Q: What does HSE06 with spin-orbit coupling give for I₂OTa (space group C2/m)?
A: The excess of the least direct gap over the band gap by HSE06 with spin-orbit coupling is 0.15 eV and the narrowing of HSE06's band gap by spin-orbit coupling is 0.06 eV.

Task: estimate the r²SCAN result for the (310) facet of strontium germanate (SrGeO₃) (space group Pm-3m).
Answer: surface energy 1.24 J/m2

Task: estimate the r²SCAN result for the (111) facet of Pb₇Tl (space group Fm-3m).
Answer: surface energy 0.30 J/m2

Q: What does r²SCAN+rVV10 give for BrLa₃O₂RuSbSi (space group P4/nmm)?
A: The formation energy is -2.36 eV/atom.